First-principles data

With HSE06+D3(BJ), we obtain for Au substituting for Ti in 1T-TiS2 (space group P-3m1) (1 in 9) (remark: doubtful: it includes the strain energy of another functional's geometry) an energy of substitution of 6.5 eV.
Calculations on Sr_Ba in BaV₃O₈ (space group P2₁/m) (1 in 4) with r2SCAN+rVV10 yield a net spin magnetisation per cell of 4 μ_B and a largest atomic spin magnetic moment of 0.708 μ_B.
Calculations on Cu_Mg (4-fold site) in Mg₃Nb₆O₁₁ (space group P-3m1) (1 in 6) with MS-PBEl (remark: doubtful) yield a net spin magnetisation per cell of 0.341 μ_B and a largest atomic spin magnetic moment of 0.105 μ_B.
Calculations on CsRbLiSb (space group P2₁/m) with vdW-DF-C09 (remark: doubtful: it includes the strain energy of another functional's geometry) yield an excess enthalpy over a mechanical mixture of Cmcm Cs₂LiSb and Cmcm Rb₂LiSb of -1.502 meV/atom.
With DFT (LDA), we obtain for Ca_Mg in MgWRh₆ (space group P4/mmm) (1 in 4) (remark: doubtful: it includes the strain energy of another functional's geometry) an energy of substitution of 0.7 eV.
With PET-OMat-S (machine-learned potential), we obtain for In3Ag5 (space group Amm2) an incompressibility of 63 GPa.
Calculations on Cd_Zn in a sheet of zinc molybdate (1 in 6) with N12 (remark: doubtful: it includes the strain energy of another functional's geometry) yield an energy of substitution of 0.8 eV.
With DFT-PBEsol, we obtain for CsK₂Cl₃ (space group Immm) (remark: without LO-TO splitting) a highest optical phonon frequency at Γ of 152 cm^-1.
With DFT (LDA), we obtain for an isolated sheet of Sn₃Ge₃S₄Se₈ an IP of 6.0 eV.
With DFT-r2SCAN, we obtain for Ta₂TiNb₃Pt₂ (space group C2) a mean bond length at the Ta site for 14-fold coordination of 2.988 Å and a mean bond length at the Ti site for 14-fold coordination of 2.988 Å.
Calculations on SrCuAuSn₂ (space group P1) with DFT-r2SCAN yield a V/N of 24 Å^3/atom.
With DFT-r2SCAN, we obtain for the (1 0 0) surface plane of CaZnGa₃ (space group I4mm) (6.2 Å film) a calculated bandgap of 0.0 eV.
Calculations on YZnPO (space group C2/m) with DFT-PBEsol yield a directional harmonic mean hole mass ⟨1/mh*⟩⁻¹ of 0.341 m0.
With MS1, we obtain for a neutral Zr vacancy in MgZrPdCu (space group F-43m) (32-atom cell) a density of electronic states g(E) within roughly 0.4 eV on either side of the Fermi level of 0.616 states/eV per atom.
Calculations on the (11-20) surface plane of Y₂SnC (space group P6₃/mmc) (9.0 Å film) with PET-OMat-S (machine-learned potential) yield a γ_surf of 1.0 J/m2.
Calculations on neutral In_Ta in TaNi₆In (space group P4/mmm) (32-atom cell) with HSEsol (remark: doubtful: the average over energy may be far from the value at the Fermi level itself, and can even change the other way) yield a density of electronic states g(E) within roughly 0.4 eV on either side of the Fermi level of 0.323 states/eV per atom.
With DFT-r2SCAN, we obtain for P substituting for Te (site 3 of 4) in MgCd5S2Te4 (space group P3m1) (1 in 12) (remark: doubtful) a net spin magnetisation per cell of 0.145 μ_B and a largest atomic spin magnetic moment of 0.058 μ_B.
With DFT-PBEsol, we obtain for neutral V_Bi (6-fold site) in Bi₅S₈ (space group F-43m) (26-atom cell) a density of electronic states g(E) within roughly 0.4 eV on either side of the Fermi level of 0.630 states/eV per atom.
With DFT-PBEsol, we obtain for the (0 1 0) surface plane of diiron carbide (space group Pbcm) (9.7 Å film) a total magnetic moment per atom of 1.0 μB/atom.
With r2SCAN+D3(BJ), we obtain for MgScNb2N4 (space group P2/m) a density of electronic states g(E) within roughly 0.4 eV on either side of the Fermi level of 0.337 states/eV per atom.
With WC, we obtain for neutral Al_Ti in TiMoAuAl (space group Pmmm) (32-atom cell, from the pure elements) (remark: doubtful: it includes the strain energy of another functional's geometry) an energy of formation of 0.4 eV.
Calculations on Sb_S (site 3 of 8) in Mg₂HgZn₅S₈ (space group P3m1) (1 in 24) with DFT-HSE06 yield a calculated widest DOS gap near the Fermi level EF of 1.804 eV and a calculated energy gap between occupied and unoccupied states of 0.000 eV.
With DFT-PBEsol, we obtain for neutral V_Cl (site 2 of 2) in Cs₂TaOCl₅ (space group I4mm) (36-atom cell) (remark: doubtful) a net spin magnetisation per cell of 0.500 μ_B and a largest atomic spin magnetic moment of 0.142 μ_B.
Calculations on the (100) surface of Cs2RbMnO4 (space group Imm2) (15.7 Å film) with HISS yield a calculated bandgap of 3.7 eV.